1. amorphous GaZnO_x (Ga/Zn = 1/5), Zn atom (bonded to 4 O; 3.49 Å from the defect) at interstitial H (charge -1; as H on metal; nearest metals Zn at 1.7 Å, Zn at 1.7 Å, Zn at 2.2 Å, Zn at 2.8 Å and Zn at 3.4 Å): r²SCAN (remark: not checked against measurements; a learned potential made the glass; usually not the lowest form at this charge; without the cell's charged background, about 0.2 eV higher per unit of positive charge; with the core hole its sign may differ) initial-state Zn 1s binding energy relative to the average for zinc in the defect-free film -0.22 eV, initial-state chemical shift of the Zn 1s XPS binding energy from the same atom's defect-free value 0.10 eV
2. amorphous InGaZnO4, Zn atom (bonded to 5 O; 3.89 Å from the defect) at interstitial H (charge +1; as a hydroxyl; nearest metals Ga at 2.6 Å, In at 2.7 Å, In at 2.7 Å, Ga at 3.0 Å and Zn at 3.4 Å): r²SCAN (remark: not checked against measurements; a learned potential made the glass; includes a lasting rearrangement of the glass; without the cell's charged background, about 0.2 eV higher per unit of positive charge; with the core hole its sign may differ) initial-state Zn 1s binding energy relative to the average for zinc in the defect-free film -0.19 eV, initial-state chemical shift of the Zn 1s XPS binding energy from the same atom's defect-free value 0.00 eV
3. amorphous Ga-Zn oxide (Ga:Zn = 2:1), Zn atom (bonded to 4 O; to 3 O without the defect; 2.91 Å from the defect) at an O vacancy holding two H (charge 0; as two H on metals; the missing O was bonded to 2 Ga and 1 Zn; nearest metals Ga at 2.0 Å, Zn at 2.0 Å, Ga at 2.3 Å, Ga at 3.2 Å and Ga at 3.2 Å): r²SCAN (remark: not checked against measurements; a learned potential made the glass; with the core hole its sign may differ) initial-state Zn 1s binding energy relative to the average for zinc in the defect-free film -0.20 eV, initial-state chemical shift of the Zn 1s XPS binding energy from the same atom's defect-free value -0.54 eV
4. amorphous InZnO_x (In/Zn = 1/5), Zn atom (bonded to 4 O; 3.19 Å from the defect) at an O vacancy holding one H (charge -1; as H on metal; the missing O was bonded to 2 In and 2 Zn; nearest metals Zn at 1.8 Å, In at 2.3 Å, In at 2.4 Å, Zn at 2.7 Å and Zn at 3.6 Å): r²SCAN (remark: not checked against measurements; a learned potential made the glass; it may ionize in a larger cell; metals trap two of the electrons, and in HSE06 such forms are almost never as stable as charge +1; without the cell's charged background, about 0.2 eV higher per unit of positive charge; with the core hole its sign may differ) initial-state Zn 1s binding energy relative to the average for zinc in the defect-free film 0.24 eV, initial-state chemical shift of the Zn 1s XPS binding energy from the same atom's defect-free value 0.01 eV
5. amorphous GaZnO_x (Ga/Zn = 1/1), Zn atom (bonded to 4 O; 2.37 Å from the defect) at interstitial H (charge +1; as a hydroxyl; nearest metals Zn at 2.3 Å, Ga at 2.3 Å, Zn at 2.4 Å, Ga at 2.6 Å and Ga at 2.6 Å): r²SCAN (remark: not checked against measurements; a learned potential made the glass; without the cell's charged background, about 0.2 eV higher per unit of positive charge; with the core hole its sign may differ) initial-state Zn 1s binding energy relative to the average for zinc in the defect-free film 0.21 eV, initial-state chemical shift of the Zn 1s XPS binding energy from the same atom's defect-free value 0.05 eV
6. amorphous InZnO_x (In/Zn = 5/1), Zn atom (neighbours O at 2.03, 2.09, 2.10 and 2.15 Å; H at 1.76 Å; nearest metal Zn at 2.79 Å; 1.76 Å from the defect) at interstitial H (charge -1; as H on metal; nearest metals Zn at 1.8 Å, In at 2.0 Å, In at 3.3 Å, In at 3.3 Å and In at 3.4 Å): r²SCAN (remark: not checked against measurements; a learned potential made the glass; usually not the lowest form at this charge; without the cell's charged background, about 0.2 eV higher per unit of positive charge; with the core hole its sign may differ) initial-state Zn 1s binding energy relative to the average for zinc in the defect-free film 0.18 eV, initial-state chemical shift of the Zn 1s XPS binding energy from the same atom's defect-free value -0.17 eV
7. amorphous Ga-Zn oxide (Ga:Zn = 1:2), Zn atom (bonded to 5 O; 3.38 Å from the defect) at an O vacancy (charge 0; the missing O was bonded to 1 Ga and 2 Zn; nearest metals Ga at 1.5 Å, Zn at 1.5 Å, Zn at 2.1 Å, Ga at 3.2 Å and Zn at 3.4 Å): r²SCAN (remark: not checked against measurements; a learned potential made the glass; with the core hole its sign may differ) initial-state Zn 1s binding energy relative to the average for zinc in the defect-free film 0.06 eV, initial-state chemical shift of the Zn 1s XPS binding energy from the same atom's defect-free value 0.08 eV
8. amorphous In-Zn oxide (In:Zn = 1:2), Zn atom (bonded to 4 O; to 5 O without the defect; 3.76 Å from the defect) at an O vacancy with one H 2.9 Å away (charge -1; as H on metal; the missing O was bonded to 4 Zn; the metals nearest to the vacant site are Zn at 1.5 Å, Zn at 1.6 Å, Zn at 1.8 Å, Zn at 2.3 Å and Zn at 3.2 Å): r²SCAN (remark: not checked against measurements; a learned potential made the glass; it may ionize in a larger cell; metals trap two of the electrons, and in HSE06 such forms are almost never as stable as charge +1; without the cell's charged background, about 0.2 eV higher per unit of positive charge; with the core hole its sign may differ) initial-state Zn 1s binding energy relative to the average for zinc in the defect-free film 0.29 eV, initial-state chemical shift of the Zn 1s XPS binding energy from the same atom's defect-free value 0.20 eV
9. amorphous InZnO_x (In/Zn = 1/1), Zn atom (bonded to 4 O; 2.88 Å from the defect) at an O vacancy (charge +2; the missing O was bonded to 2 In and 2 Zn; nearest metals In at 2.2 Å, Zn at 2.3 Å, Zn at 2.5 Å, In at 2.7 Å and Zn at 2.9 Å): r²SCAN (remark: not checked against measurements; a learned potential made the glass; includes a lasting rearrangement of the glass; without the cell's charged background, about 0.2 eV higher per unit of positive charge; with the core hole its sign may differ) initial-state Zn 1s binding energy relative to the average for zinc in the defect-free film -0.34 eV, initial-state chemical shift of the Zn 1s XPS binding energy from the same atom's defect-free value 0.08 eV
10. a-In–Ga–Zn–O with cation ratio In:Ga:Zn = 1:4:1, Zn atom (bonded to 4 O; 3.67 Å from the defect) at an O vacancy holding one H (charge -1; as H on metal; the missing O was bonded to 1 In, 1 Ga and 1 Zn; nearest metals Zn at 2.2 Å, Ga at 2.2 Å, In at 2.5 Å, Ga at 2.8 Å and Zn at 3.1 Å): r²SCAN (remark: not checked against measurements; a learned potential made the glass; it may ionize in a larger cell; metals trap two of the electrons, and in HSE06 such forms are almost never as stable as charge +1; without the cell's charged background, about 0.2 eV higher per unit of positive charge; with the core hole its sign may differ) initial-state Zn 1s binding energy relative to the average for zinc in the defect-free film -0.04 eV, initial-state chemical shift of the Zn 1s XPS binding energy from the same atom's defect-free value 0.03 eV
11. a-In–Ga–Zn–O with cation ratio In:Ga:Zn = 2:3:1, Zn atom (neighbours O at 1.85, 1.92, 1.99 and 2.11 Å; nearest metal Zn at 2.72 Å), pristine, quenched model 6: r²SCAN (remark: not checked against measurements; a learned potential made the glass) initial-state Zn 1s binding energy relative to the average for zinc in the defect-free film -0.02 eV
12. amorphous In-Ga-Zn oxide (In:Ga:Zn = 2:1:3), Zn atom (neighbours O at 1.92, 2.09 and 2.13 Å; H at 1.54 Å; nearest metal Zn at 3.04 Å; 1.54 Å from the defect) at an O vacancy with one H 3.6 Å away (charge -1; as H on metal; the missing O was bonded to 1 In, 2 Ga and 1 Zn; the metals nearest to the vacant site are Ga at 1.3 Å, In at 1.7 Å, Zn at 2.7 Å, Ga at 3.1 Å and Zn at 3.3 Å): r²SCAN (remark: not checked against measurements; a learned potential made the glass; metals trap two of the electrons, and in HSE06 such forms are almost never as stable as charge +1; without the cell's charged background, about 0.2 eV higher per unit of positive charge; with the core hole its sign may differ) initial-state Zn 1s binding energy relative to the average for zinc in the defect-free film 0.29 eV, initial-state chemical shift of the Zn 1s XPS binding energy from the same atom's defect-free value 0.36 eV